First-principles data

| formula | space group | theory | result |
|---|---|---|---|
| Ag2Au2Al | No. 36 | r2SCAN | unscreened plasma energy of free electrons 6.24 eV; least unscreened plasma energy over polarisations 5.66 eV; plasmonic quality −ε1/ε2 at 633 nm 1.1; sunlight absorbed by an opaque piece 24 %; daylight through a 10 nm film 28 %; width of hyperbolic range 0.00 eV |
| Ti6CS2 | C2/m | r2SCAN | unscreened plasma energy of free electrons 2.79 eV; least unscreened plasma energy over polarisations 2.27 eV; lowest plasmon 20.87 eV; sunlight absorbed by an opaque piece 43 %; daylight through a 10 nm film 24 %; width of hyperbolic range 0.00 eV |